Calculated properties

Calculations on hafnium molybdenum oxide (Hf₂MoO₆) (space group P1̄, triclinic) with r2SCAN+U yield a shear modulus of 115 GPa and a Young's modulus of 297 GPa.
With DFT (r2SCAN), we obtain for lanthanum rhodium boride (LaRh₃B₂) (space group P6/mmm, hexagonal) a shear modulus of 97 GPa and a Young's modulus of 253 GPa.